Simulation summary

| Formula | Symmetry | System | Functional | Remark | Result |
|---|---|---|---|---|---|
| monoclinic Cd2ZnTe3 | C2, #5 | - | r²SCAN+D4 | - | hole mass (harmonic mean over directions) 0.236 m_e |
| monoclinic ordered Sn0.5Ge0.5Se2 | C2/c, #15 | - | r2SCAN meta-GGA | - | hole mass (harmonic mean over directions) 0.403 m_e |
| monoclinic ordered Li4Sr0.5Ca0.5Bi2 | P2/m, #10 | - | DFT-LDA | - | hole mass (harmonic mean over directions) 0.168 m_e |
| HfGeO4 | P4/nbm | - | HLE16 | doubtful | hole mass (harmonic mean over directions) 5.271 m_e |
| tetragonal lithium aluminum selenide (LiAlSe2) | I-42d, #122 | - | DFT (PBEsol) | - | hole mass (harmonic mean over directions) 0.536 m_e |
| monoclinic Hf2SnS4Se2 | Cm, #8 | two-dimensional structure, 1 layer | DFT-LDA | - | hole mass (harmonic mean over directions) 0.316 m_e |
| triclinic CaSbO4 | P-1, #2 | - | vdW-DF-cx | doubtful | hole mass (harmonic mean over directions) 7.713 m_e |
| cubic Ti4Ni3PtGe4 | P-43m, #215 | - | DFT (PBEsol) | - | hole mass (harmonic mean over directions) 0.780 m_e; shear modulus (Hill average) 81.92 GPa; Young's modulus (Hill average) 210.2 GPa; highest zone-centre vibration of the computed cell 311.7 cm⁻¹; energy of mixing from TiPtGe and TiNiGe in the F-43m structure 17.80 meV/atom; Poisson's ratio (Hill average) 0.283 |
| monoclinic ordered AgGaS0.5Te1.5 | C2, #5 | - | DFT (PBEsol) | - | hole mass (harmonic mean over directions) 0.127 m_e; shear modulus (Hill average) 18.46 GPa; Young's modulus (Hill average) 49.58 GPa; Poisson's ratio (Hill average) 0.343; longitudinal speed of sound in a polycrystal 3.632 km/s; transverse speed of sound in a polycrystal 1.776 km/s |
| monoclinic Rb2Se5 | C2/m, #12 | - | DFT-LDA | - | hole mass (harmonic mean over directions) 0.541 m_e |
| tetragonal lithium aluminum disulfide (LiAlS2) | I-42d, #122 | - | BEEF-vdW | - | hole mass (harmonic mean over directions) 0.796 m_e |
| trigonal LaCu2InO4 | P-3m1, #164 | - | BLYP+D3 | - | hole mass (harmonic mean over directions) 1.899 m_e |
| CuNbO3 | P-1 | - | r²SCAN+D3(BJ)-ATM | - | hole mass (harmonic mean over directions) 2.572 m_e |
| ScAsO4 | Cmcm | - | GAM | doubtful | hole mass (harmonic mean over directions) 3.066 m_e |
| orthorhombic Ti3Fe5RuSi3 | Imm2, #44 | - | r²SCAN+rVV10 | - | hole mass (harmonic mean over directions) 0.434 m_e; energy of mixing from TiFe2Si and TiRu2Si in the Fm-3m structure 22.20 meV/atom |
| monoclinic YScIn4N6 | C2/m, #12 | - | DFT-LDA | - | hole mass (harmonic mean over directions) 0.444 m_e |
| orthorhombic ordered Si0.25Ge0.75C | Amm2, #38 | - | N12 | - | hole mass (harmonic mean over directions) 1.367 m_e; shear modulus (Hill average) 135.8 GPa; Young's modulus (Hill average) 328.2 GPa; energy of mixing from SiC and GeC in the P42/mnm structure 11.55 meV/atom; Poisson's ratio (Hill average) 0.208; Vickers hardness (empirical estimate) 20.51 GPa |
| orthorhombic ordered GeS0.25Se0.75 | Cmc2_1, #36 | two-dimensional structure, 2 layers | r²SCAN+rVV10 | doubtful | hole mass (harmonic mean over directions) 1.051 m_e |
| monoclinic ordered MoS1.25Se0.5Te0.25 | Pm, #6 | two-dimensional structure, 2 layers | r²SCAN+D3(BJ) | - | hole mass (harmonic mean over directions) 1.461 m_e |
| monoclinic TlHClBr | Cm, #8 | - | DFT (PBEsol) | doubtful | hole mass (harmonic mean over directions) 2.702 m_e |
| monoclinic ordered CdSiP0.5As1.5 | C2, #5 | - | DFT-LDA | - | hole mass (harmonic mean over directions) 0.149 m_e |
| monoclinic Mg2CdSe3 | Cc, #9 | - | mBJ | doubtful | hole mass (harmonic mean over directions) 0.651 m_e |
| WMoS3Se | Pmn21 | sheet, 2 layers | r²SCAN+D3(BJ) | - | hole mass (harmonic mean over directions) 1.096 m_e |
| orthorhombic CuAsSe2 | Pnma, #62 | - | r²SCAN+rVV10 | - | hole mass (harmonic mean over directions) 0.303 m_e |